First-principles data

[r²SCAN+rVV10] amorphous SiO2 with 4.1 F per nm², surface O atom (bonded to 2 Si, and to Al of the adsorbate; 0.9 Å below the adsorbate-free surface's top heavy atom) beside reacted AlMe2Cl (split into CH3AlCl (on O) and CH3 (on Si)), coverage 0.69 per nm² (remark: one small patch, and a learned potential made the glass; the surface is metastable, as it has a lower form; other products may be lower): O–Si bond length = 1.69 angstrom, O–Al(ads) bond length = 2.06 angstrom